DFT results

the (01-13) N4 Na1 Ta3 surface (No. 164) was studied in r²SCAN, where its work function equals 3.40 eV.

Ac2 Ir2 O7 (No. 227) was studied in r²SCAN (remark: the magnetic order is undecided), where its largest atomic moment equals 0.35 μB, its magnetisation equals 0.00 T, its size of the spin polarisation at Fermi level equals 0.00 % and its lead of parallel spins over the best other order equals -2 meV per magnetic atom.

Within r2SCAN+U, Mg3 Mo7 O24 (No. 146) is found to have a volume of 18.2 Å³/atom.

the (010) Ag1 Au1 Pd1 Zr1 surface (No. 31) was studied in r²SCAN, where its work function equals 4.39 eV.

Within HSE, Al4 Be1 P4 Se1 (No. 31) (carriers: holes) is found to have a hole mass in HSE06, in the lightest direction of 0.29 mₑ, a hole mass in HSE06, in the heaviest direction of 7.58 mₑ, an assured density-of-states mass of the holes in HSE06 of 0.99 mₑ, a complexity factor of the holes in HSE06 of 2.1, an assured complexity factor of the holes in HSE06 of 2.1 and a least vertical distance from the holes' band to the next, near its edge, in HSE06 of 0.05 eV.

O16 Sn7 Ti1 (No. 5) was studied in G0W0@r2SCAN, before the exciton, where its theoretical band gap by G0W0, before the exciton equals 4.06 eV.

Within r²SCAN, Nb4 O12 Sr3 (No. 62) is found to have a volume of 13.4 Å³/atom.

TiSi8N12 (P21/m) was studied in r²SCAN, where its bulk modulus equals 234 GPa.